We ran spin-polarized r²SCAN+rVV10 on geometries relaxed without spin on a metal–ferroelectric–metal stack (P4mm PbTiO₃ (001) film, CoAl (001) electrodes with Co termination, short-circuited) (film of 16 cation layers, bottom termination TiO₂, top termination PbO, CsCl-structure CoAl electrodes matched to the film lattice, ideal abrupt interfaces, single-domain, P directed toward the bottom interface) (remark: the same calculation in HSE06 missed its lab check; sensitive to spin; carriers spilled into the film in r2SCAN+rVV10, so barriers and fields reflect a pinned band edge, not the interface) and found that its n-type Schottky barrier with polarisation pointing away from the interface is 0.28 eV, its electron Schottky barrier height with polarization pointing toward the interface is -0.23 eV, its hole barrier height for polarization directed away from the interface is 1.72 eV and its p-type SBH (polarization into the interface) is 2.24 eV.
When a shorted capacitor of polar (Pca21) Hf0.5Zr0.5O2 (001) between Mo(110) electrodes (8 cation planes thick, ordered alloy, bcc Mo strained to fit the film, abrupt single-domain model, polarization counted from cubic fluorite, with Nb in place of the metal of the electrode's first plane at its top interface, polarized away from the top interface) is calculated with PBEsol on r²SCAN+rVV10 geometries (remark: the same calculation in HSE06 missed its lab check), the n-type Schottky barrier with polarisation pointing away from the interface is 0.85 eV, the electron Schottky barrier height with polarization pointing toward the interface is 1.38 eV, the hole barrier height for polarization directed away from the interface is 3.19 eV and the p-type SBH (polarization into the interface) is 2.66 eV.
When the short-circuited Ru(0001)/Pca2_1-HfO₂(111)/Ru(0001) heterostructure (6 cation planes thick, hcp Ru strained to fit the film, abrupt single-domain model, polarization counted from cubic fluorite, with 1 O removed for each outermost cation at its top interface, polarized away from the top interface) is calculated with TASK on r²SCAN+rVV10 geometries (remark: the same calculation in HSE06 missed its lab check), the n-type Schottky barrier with polarisation pointing away from the interface is 2.30 eV, the electron Schottky barrier height with polarization pointing toward the interface is 2.81 eV, the hole barrier height for polarization directed away from the interface is 3.53 eV and the p-type SBH (polarization into the interface) is 3.02 eV.
We ran r²SCAN+rVV10 on a shorted capacitor of wurtzite Al0.67Sc0.33N (0001) on Mo(110) and under Al(111) (8 cation planes thick, ordered alloy with zigzag chains of the rarer cation, bcc Mo and fcc Al strained to fit the film, abrupt single-domain model, polarized toward the top interface) (remark: the same calculation in HSE06 missed its lab check) and found that its n-type Schottky barrier with polarisation pointing away from the interface is 1.02 eV, its electron Schottky barrier height with polarization pointing toward the interface is 1.10 eV, its hole barrier height for polarization directed away from the interface is 2.28 eV and its p-type SBH (polarization into the interface) is 2.20 eV.
We ran PBEsol with a finer k-mesh on r²SCAN+rVV10 geometries on the short-circuited Ru(0001)/Pca2_1-ZrO₂(111)/Ru(0001) heterostructure (6 cation planes thick, hcp Ru strained to fit the film, abrupt single-domain model, polarization counted from cubic fluorite, with 1/2 O removed for each outermost cation at its top interface, polarized away from the top interface) (remark: the same calculation in HSE06 missed its lab check) and found that its n-type Schottky barrier with polarisation pointing away from the interface is 1.19 eV, its electron Schottky barrier height with polarization pointing toward the interface is 1.55 eV, its hole barrier height for polarization directed away from the interface is 2.60 eV and its p-type SBH (polarization into the interface) is 2.24 eV.
When the short-circuited RuO₂(100)/Pca2_1-Hf₀.₅Zr₀.₅O₂(001)/RuO₂(100) heterostructure with each electrode terminated by its O plane (8 cation planes thick, ordered alloy, rutile RuO2 strained to fit the film, abrupt single-domain model, polarization counted from cubic fluorite, with 1/2 H added for each outermost cation at its top interface, polarized away from the top interface) is calculated with r²SCAN+rVV10 (remark: the same calculation in HSE06 missed its lab check; sensitive to spin), the n-type Schottky barrier with polarisation pointing away from the interface is 3.12 eV, the electron Schottky barrier height with polarization pointing toward the interface is 2.00 eV, the hole barrier height for polarization directed away from the interface is 1.46 eV and the p-type SBH (polarization into the interface) is 2.59 eV.
We ran HSE06 band edges on the r²SCAN+rVV10 line-up on a shorted capacitor of wurtzite Al0.67Sc0.33N (0001) between Mo(110) electrodes (8 cation planes thick, ordered alloy with zigzag chains of the rarer cation, bcc Mo strained to fit the film, abrupt single-domain model, with Al in place of all the outermost cations at its top interface, polarized toward the top interface) (remark: this method missed its lab check) and found that its n-type Schottky barrier with polarisation pointing away from the interface is 1.27 eV, its electron Schottky barrier height with polarization pointing toward the interface is 1.70 eV, its hole barrier height for polarization directed away from the interface is 2.92 eV and its p-type SBH (polarization into the interface) is 2.49 eV.
When a shorted capacitor of wurtzite AlN (0001) between Pt(111) electrodes (8 cation planes thick, fcc Pt strained to fit the film, abrupt single-domain model, with 1/3 N removed for each outermost cation at its top interface, polarized away from the top interface) is calculated with HSE06 band edges on the r²SCAN+rVV10 line-up (remark: this method missed its lab check; an electrode reconstructed), the n-type Schottky barrier with polarisation pointing away from the interface is 2.99 eV, the electron Schottky barrier height with polarization pointing toward the interface is 3.51 eV, the hole barrier height for polarization directed away from the interface is 2.69 eV and the p-type SBH (polarization into the interface) is 2.17 eV.
We ran LDA on r²SCAN+rVV10 geometries on the short-circuited Ni(110)/Pca2_1-Hf₀.₅Zr₀.₅O₂(001)/Ni(110) heterostructure (8 cation layers thick, ordered alloy, fcc Ni strained to match the film, abrupt interfaces, single domain, polarization relative to cubic fluorite) (remark: the same calculation in HSE06 missed its lab check) and found that its electron Schottky barrier height with polarization pointing toward the interface is 2.37 eV and its p-type SBH (polarization into the interface) is 1.64 eV.
When a TaC(110)/Pca2_1-Hf₀.₅Zr₀.₅O₂(001)/TaC(110) heterostructure under short-circuit boundary conditions (cation-ordered monodomain film of 8 cation layers, rocksalt TaC electrodes strained to the film lattice, sharp interfaces, P relative to cubic fluorite) is calculated with HSE06 band edges on the r²SCAN+rVV10 line-up (remark: this method missed its lab check), the n-type Schottky barrier with polarisation pointing away from the interface is 2.41 eV, the electron Schottky barrier height with polarization pointing toward the interface is 1.20 eV, the hole barrier height for polarization directed away from the interface is 3.32 eV and the p-type SBH (polarization into the interface) is 4.53 eV.
We ran PBEsol with a finer k-mesh on r²SCAN+rVV10 geometries on a wurtzite Al₀.₆₇Sc₀.₃₃N(0001) capacitor with short-circuited W(110) electrodes (8 cation planes thick, ordered alloy with zigzag chains of the rarer cation, bcc W strained to fit the film, abrupt single-domain model, with 1 N added for each outermost cation at its top interface, polarized away from the top interface) (remark: the same calculation in HSE06 missed its lab check; an electrode reconstructed) and found that its n-type Schottky barrier with polarisation pointing away from the interface is 2.00 eV, its electron Schottky barrier height with polarization pointing toward the interface is 1.04 eV, its hole barrier height for polarization directed away from the interface is 0.52 eV and its p-type SBH (polarization into the interface) is 1.48 eV.
When a shorted capacitor of polar (Pca21) Hf0.5Zr0.5O2 (001) between Ti-ended TiN(111) electrodes (8 cation planes thick, ordered alloy, rock-salt TiN strained to fit the film, abrupt single-domain model, polarization counted from cubic fluorite, with Sc in place of all the outermost cations and 1/2 O removed for each outermost cation at its top interface, polarized away from the top interface) is calculated with HSE06 band edges on the r²SCAN+rVV10 line-up (remark: this method missed its lab check; the film became distorted at an interface), the n-type Schottky barrier with polarisation pointing away from the interface is 2.39 eV, the electron Schottky barrier height with polarization pointing toward the interface is 0.81 eV, the hole barrier height for polarization directed away from the interface is 3.35 eV and the p-type SBH (polarization into the interface) is 4.93 eV.
We ran TASK on r²SCAN+rVV10 geometries on a short-circuited Pt(111)/Hf₀.₅Zr₀.₅O₂(111)/Pt(111) capacitor with the film in the ferroelectric Pca2_1 phase (6 cation planes thick, ordered alloy, fcc Pt strained to fit the film, abrupt single-domain model, polarization counted from cubic fluorite, with 1/2 O added for each outermost cation at its top interface, polarized away from the top interface) (remark: the same calculation in HSE06 missed its lab check; an electrode reconstructed) and found that its n-type Schottky barrier with polarisation pointing away from the interface is 3.76 eV, its electron Schottky barrier height with polarization pointing toward the interface is 2.88 eV, its hole barrier height for polarization directed away from the interface is 1.54 eV and its p-type SBH (polarization into the interface) is 2.42 eV.
When the short-circuited Mo(110)/Pca2_1-HfO₂(001)/Mo(110) heterostructure (8 cation planes thick, bcc Mo strained to fit the film, abrupt single-domain model, polarization counted from cubic fluorite, with 1/2 O added for each outermost cation at its top interface, polarized away from the top interface) is calculated with PBEsol with a finer k-mesh on r²SCAN+rVV10 geometries (remark: the same calculation in HSE06 missed its lab check), the n-type Schottky barrier with polarisation pointing away from the interface is 1.51 eV, the electron Schottky barrier height with polarization pointing toward the interface is 2.12 eV, the hole barrier height for polarization directed away from the interface is 2.90 eV and the p-type SBH (polarization into the interface) is 2.29 eV.
When the short-circuited TiN(111)/Pca2_1-ZrO₂(001)/TiN(111) heterostructure with each electrode terminated by its Ti plane (8 cation planes thick, rock-salt TiN strained to fit the film, abrupt single-domain model, polarization counted from cubic fluorite, with 1/2 O removed for each outermost cation at its top interface, polarized toward the top interface) is calculated with HSE06 band edges on the r²SCAN+rVV10 line-up (remark: this method missed its lab check; a band edge is near the Fermi level in r2SCAN+rVV10, so carriers may spill into the film; electrons in the film probably pin an interface's barrier), the n-type Schottky barrier with polarisation pointing away from the interface is 1.27 eV, the electron Schottky barrier height with polarization pointing toward the interface is 0.64 eV, the hole barrier height for polarization directed away from the interface is 4.29 eV and the p-type SBH (polarization into the interface) is 4.93 eV.
When a shorted capacitor of wurtzite Al0.67Sc0.33N (0001) on Pt(111) and under Nb-ended NbN(111) (8 cation planes thick, ordered alloy with zigzag chains of the rarer cation, fcc Pt and rock-salt NbN strained to fit the film, abrupt single-domain model, polarized toward the top interface) is calculated with TASK on r²SCAN+rVV10 geometries (remark: the same calculation in HSE06 missed its lab check; the top electrode is strained by up to 5.0%; a band edge is near the Fermi level in r2SCAN+rVV10, so carriers may spill into the film), the n-type Schottky barrier with polarisation pointing away from the interface is 2.07 eV, the electron Schottky barrier height with polarization pointing toward the interface is 0.52 eV, the hole barrier height for polarization directed away from the interface is 1.48 eV and the p-type SBH (polarization into the interface) is 3.02 eV.
When a shorted capacitor of wurtzite Al0.67Sc0.33N (0001) on Mo(110) and under W(110) (8 cation planes thick, ordered alloy with zigzag chains of the rarer cation, bcc Mo and bcc W strained to fit the film, abrupt single-domain model, polarized toward the top interface) is calculated with HSE06 band edges on the r²SCAN+rVV10 line-up (remark: this method missed its lab check), the n-type Schottky barrier with polarisation pointing away from the interface is 1.43 eV, the electron Schottky barrier height with polarization pointing toward the interface is 1.85 eV, the hole barrier height for polarization directed away from the interface is 2.84 eV and the p-type SBH (polarization into the interface) is 2.42 eV.
We ran PBEsol on r²SCAN+rVV10 geometries on the short-circuited Ag(110)/Pca2_1-Hf₀.₅Zr₀.₅O₂(001)/Ag(110) heterostructure (8 cation layers thick, ordered alloy, fcc Ag strained to match the film, abrupt interfaces, single domain, polarization relative to cubic fluorite) (remark: the same calculation in HSE06 missed its lab check; the electrode is strained by up to 6.8%; an electrode reconstructed) and found that its n-type Schottky barrier with polarisation pointing away from the interface is 2.47 eV, its electron Schottky barrier height with polarization pointing toward the interface is 1.98 eV, its hole barrier height for polarization directed away from the interface is 1.60 eV and its p-type SBH (polarization into the interface) is 2.09 eV.
When (0001)-oriented wurtzite Ga₀.₆₇Sc₀.₃₃N between short-circuited nickel-terminated NiAl(001) electrodes (thickness 8 cation layers, zigzag-chain ordering of the minority cation, NiAl in the CsCl structure strained to the film's in-plane lattice, single domain, abrupt interfaces) is calculated with r²SCAN+rVV10 (remark: the same calculation in HSE06 missed its lab check), the n-type Schottky barrier with polarisation pointing away from the interface is 2.01 eV, the electron Schottky barrier height with polarization pointing toward the interface is 1.60 eV, the hole barrier height for polarization directed away from the interface is 1.46 eV and the p-type SBH (polarization into the interface) is 1.87 eV.
We ran LDA on r²SCAN+rVV10 geometries on WZ Zn₀.₆₇Mg₀.₃₃O(0001) between W-terminated WN(0001) plates with no voltage across them (8 cation monolayers (ML), ordered zigzag-chain arrangement of the rarer cation, NiAs-type WN lattice-matched to the film by strain, one domain) (remark: the same calculation in HSE06 missed its lab check; an interface reacted; carriers spilled into the film in r2SCAN+rVV10, so barriers and fields reflect a pinned band edge, not the interface) and found that its n-type Schottky barrier with polarisation pointing away from the interface is -0.68 eV, its electron Schottky barrier height with polarization pointing toward the interface is -0.84 eV, its hole barrier height for polarization directed away from the interface is 2.34 eV and its p-type SBH (polarization into the interface) is 2.50 eV.
We ran RPBE on r²SCAN+rVV10 geometries on the short-circuited TaN(111)/Pca2_1-Hf₀.₅Zr₀.₅O₂(001)/TaN(111) heterostructure with each electrode terminated by its Ta plane (film of 8 cation layers, ordered alloy, rock-salt TaN strained to the film lattice, abrupt monodomain model, polarization zero in cubic fluorite, O deficit of 1/2 per outermost cation at the top interface, polarization pointing away from the top interface) (remark: the same calculation in HSE06 missed its lab check; an electrode reconstructed) and found that its n-type Schottky barrier with polarisation pointing away from the interface is 1.12 eV, its electron Schottky barrier height with polarization pointing toward the interface is 1.66 eV, its hole barrier height for polarization directed away from the interface is 3.05 eV and its p-type SBH (polarization into the interface) is 2.51 eV.
When the short-circuited TiN(111)/Pca2_1-HfO₂(001)/TiN(111) heterostructure with each electrode terminated by its Ti plane (8 cation planes thick, rock-salt TiN strained to fit the film, abrupt single-domain model, polarization counted from cubic fluorite, with 1 O added for each outermost cation at its top interface, polarized toward the top interface) is calculated with LDA on r²SCAN+rVV10 geometries (remark: the same calculation in HSE06 missed its lab check), the n-type Schottky barrier with polarisation pointing away from the interface is 0.87 eV, the electron Schottky barrier height with polarization pointing toward the interface is 0.70 eV, the hole barrier height for polarization directed away from the interface is 3.42 eV and the p-type SBH (polarization into the interface) is 3.60 eV.
When a shorted capacitor of wurtzite Al0.67Sc0.33N (0001) between Ti-ended TiN(111) electrodes (8 cation planes thick, ordered alloy with zigzag chains of the rarer cation, rock-salt TiN strained to fit the film, abrupt single-domain model, with Al in place of all the outermost cations at its top interface, polarized toward the top interface) is calculated with PBEsol with a finer k-mesh on r²SCAN+rVV10 geometries (remark: the same calculation in HSE06 missed its lab check; the electrode is strained by up to 5.6%), the n-type Schottky barrier with polarisation pointing away from the interface is 0.41 eV, the electron Schottky barrier height with polarization pointing toward the interface is 1.40 eV, the hole barrier height for polarization directed away from the interface is 2.43 eV and the p-type SBH (polarization into the interface) is 1.45 eV.
When a SrNbO₃/t-PbTiO₃ (P4mm)/SrNbO₃ (001) junction with NbO₂-terminated electrodes at zero bias (short circuit) (17 cation planes thick, ending in PbO, cubic perovskite SrNbO3 strained to fit the film, started as one domain, polarity named as it started) is calculated with r²SCAN+rVV10 (remark: the same calculation in HSE06 missed its lab check; the film split into two opposed domains, so its polarization and field are only means; the relaxation didn't fully converge; sensitive to the k-mesh; sensitive to spin; carriers spilled into the film in r2SCAN+rVV10, so barriers and fields reflect a pinned band edge, not the interface; rough, as the potential in the film isn't linear), the n-type Schottky barrier with polarisation pointing away from the interface is -0.50 eV, the electron Schottky barrier height with polarization pointing toward the interface is -0.68 eV, the hole barrier height for polarization directed away from the interface is 2.37 eV and the p-type SBH (polarization into the interface) is 2.55 eV.
When a shorted capacitor of polar (Pca21) Hf0.5Zr0.5O2 (001) on Ti-ended TiN(111) and under Mo(110) (8 cation planes thick, ordered alloy, rock-salt TiN and bcc Mo strained to fit the film, abrupt single-domain model, polarization counted from cubic fluorite, polarized toward the top interface) is calculated with TASK on r²SCAN+rVV10 geometries (remark: the same calculation in HSE06 missed its lab check), the n-type Schottky barrier with polarisation pointing away from the interface is 1.27 eV, the electron Schottky barrier height with polarization pointing toward the interface is 1.94 eV, the hole barrier height for polarization directed away from the interface is 4.08 eV and the p-type SBH (polarization into the interface) is 3.41 eV.
When a shorted capacitor of polar (Pca21) Hf0.5Zr0.5O2 (111) between Rh(111) electrodes (6 cation planes thick, ordered alloy, fcc Rh strained to fit the film, abrupt single-domain model, polarization counted from cubic fluorite, with 1/2 O removed for each outermost cation at its top interface, polarized away from the top interface) is calculated with LDA on r²SCAN+rVV10 geometries (remark: the same calculation in HSE06 missed its lab check), the n-type Schottky barrier with polarisation pointing away from the interface is 1.48 eV, the electron Schottky barrier height with polarization pointing toward the interface is 1.80 eV, the hole barrier height for polarization directed away from the interface is 2.47 eV and the p-type SBH (polarization into the interface) is 2.15 eV.
When WZ Zn₀.₆₇Mg₀.₃₃O(0001) between B-terminated TiB₂(0001) plates with no voltage across them (thickness 8 cation layers, zigzag-chain ordering of the minority cation, TiB₂ in the AlB₂ structure strained to the film's in-plane lattice, single domain, abrupt interfaces) is calculated with PBEsol with a finer k-mesh on r²SCAN+rVV10 geometries (remark: the same calculation in HSE06 missed its lab check; the electrode is strained by up to 7.3%; an electrode reconstructed; carriers spilled into the film in r2SCAN+rVV10, so barriers and fields reflect a pinned band edge, not the interface), the n-type Schottky barrier with polarisation pointing away from the interface is -1.11 eV, the electron Schottky barrier height with polarization pointing toward the interface is 0.96 eV, the hole barrier height for polarization directed away from the interface is 2.70 eV and the p-type SBH (polarization into the interface) is 0.62 eV.
When a wurtzite AlN(0001) capacitor with short-circuited V(111) electrodes (8 cation layers thick, bcc V strained to match the film, abrupt interfaces, single domain) is calculated with r²SCAN+rVV10 (remark: the same calculation in HSE06 missed its lab check; an electrode reconstructed), the n-type Schottky barrier with polarisation pointing away from the interface is 2.63 eV, the electron Schottky barrier height with polarization pointing toward the interface is 2.39 eV, the hole barrier height for polarization directed away from the interface is 2.29 eV and the p-type SBH (polarization into the interface) is 2.53 eV.